Simulation summary

gallium zinc oxide (amorphous, 5 Ga per 1 Zn), O atom (neighbours Ga at 1.89 Å (which has 3 O), Ga at 1.98 Å (5 O), Ga at 2.06 Å (5 O); 3.02 Å from the defect) at an O vacancy (charge 0; the missing O was bonded to 3 Ga and 1 Zn; nearest metals Ga at 1.4 Å, Ga at 1.8 Å, Zn at 2.6 Å, Ga at 2.8 Å and Ga at 3.5 Å), 1 eV broadening, energy scale calibrated to ZnO's measured peak by r2SCAN with half a core hole (remark: such values missed their lab check; a learned potential made the glass; includes a lasting rearrangement of the glass) → onset of the O K-edge absorption (where the cross-section reaches 0.25 Mb) 531.86 eV, centroid of the O K-edge absorption (over 528 to 548 eV) 539.04 eV, peak energy of the O K-edge absorption (1st of 3 peaks) 535.7 eV, peak energy of the O K-edge absorption (2nd of 3 peaks) 539.5 eV, peak energy of the O K-edge absorption (3rd of 3 peaks) 546.5 eV